First-principles data

HSE06 on r2SCAN geometries run on a-In-Ga-O (cation ratio In:Ga = 2:1), In atom (bonded to 6 O; to 4 O without the defect; 2.80 Å from the defect) at interstitial H (charge +1; as a hydroxyl; nearest metals In at 2.6 Å, In at 2.8 Å, In at 2.8 Å, Ga at 3.3 Å and In at 3.6 Å) (remark: such values missed their lab check, which had only other elements; a learned potential made the glass) finished: ¹¹⁵In quadrupolar coupling constant C_Q = -200 MHz
r2SCAN with semicore states run on a-In-Zn-O (cation ratio In:Zn = 2:1), In atom (bonded to 5 O at 2.09 to 2.24 Å), no defects, quench #6 (remark: such values missed their lab check, which had only other elements; a learned potential made the glass) finished: ¹¹⁵In quadrupolar coupling constant C_Q = 182 MHz
r²SCAN run on a-InGaZnO (In:Ga:Zn = 3:2:1), In atom (neighbours O at 2.11, 2.19, 2.19, 2.19 and 2.25 Å; H at 1.89 Å; nearest metal Ga at 3.07 Å; 1.89 Å from the defect) at an O vacancy holding one H (charge -1; as H on metal; the missing O was bonded to 2 In and 1 Ga; nearest metals In at 1.9 Å, In at 2.1 Å, Ga at 2.4 Å, Ga at 3.3 Å and Ga at 3.4 Å) (remark: such values missed their lab check, which had only other elements; a learned potential made the glass; it may ionize in a larger cell; metals trap two of the electrons, and in HSE06 such forms are almost never as stable as charge +1) finished: ¹¹⁵In quadrupolar coupling constant C_Q = 150 MHz, quadrupole asymmetry parameter η = 0.55